Computed values

| Compound | Symmetry | System | measured | Functional | Remark | Result |
|---|---|---|---|---|---|---|
| AgBiO$_{2}$ | R-3m, no. 166 | - | - | GGA-PBE | - | hole effective mass m$_{h}$* harmonically averaged over directions 1.557 m_0 |
| ScSbSeTe$_{2}$ | - | 2D form, in-plane ε$_{xx}$ = ε$_{yy}$ = +1% | - | GLLB-SC | - | hole effective mass m$_{h}$* harmonically averaged over directions 0.267 m_0 |
| Pb$_{3}$HfZr$_{2}$O$_{9}$ | Cmmm, no. 65 | - | - | GGA-PBE | doubtful | hole effective mass m$_{h}$* harmonically averaged over directions 1.856 m_0 |
| ordered Mg$_{0.375}$Zn$_{0.625}$O | Pm, no. 6 | - | - | GGA-PBE | - | hole effective mass m$_{h}$* harmonically averaged over directions 0.800 m_0 |
| 2H β-GaSe | - | - | hole mass 0.2 m_e (hexagonal, along c) | LDA | - | hole effective mass m$_{h}$* harmonically averaged over directions 0.195 m_0 |
| ordered In$_{0.2}$Sc$_{0.8}$N | R-3m, no. 166 | - | - | GGA-PBEsol | - | hole effective mass m$_{h}$* harmonically averaged over directions 0.386 m_0 |
| Sc$_{2}$GaAl$_{2}$N$_{5}$ | R3m, no. 160 | - | - | LDA | - | hole effective mass m$_{h}$* harmonically averaged over directions 0.739 m_0 |
| CdH$_{2}$O$_{2}$ | - | 2D form | - | GGA-PBEsol | doubtful | hole effective mass m$_{h}$* harmonically averaged over directions 1.193 m_0 |
| AlB$_{6}$N$_{7}$ | Fmm2, no. 42 | P = 2 GPa | - | r2SCAN+D3(BJ) | - | hole effective mass m$_{h}$* harmonically averaged over directions 1.181 m_0 |
| MnSb$_{2}$Se$_{2}$Te$_{2}$ | - | 2D form | - | r²SCAN | - | hole effective mass m$_{h}$* harmonically averaged over directions 0.356 m_0; max. atomic spin moment m$_{s}$ 4.320 Bohr magnetons |
| spinel MgCr$_{2}$O$_{4}$ | - | ε = -2.4% along [111], all other strain components zero | unstrained MgCr2O4 (Fd-3m): ordered moment 2.63 μB (for Cr, 4.2 K) | GGA-PBEsol | not the ground state | hole effective mass m$_{h}$* harmonically averaged over directions 3.413 m_0; max. atomic spin moment m$_{s}$ 2.829 Bohr magnetons; total energy per atom referenced to zero strain 6.367 meV atom⁻¹; uniaxial normal stress (compression negative) -7.870 GPa |
| Rb$_{2}$AgSbBr$_{6}$ | Fm-3m, no. 225 | - | - | GGA-PBEsol | - | hole effective mass m$_{h}$* harmonically averaged over directions 0.300 m_0 |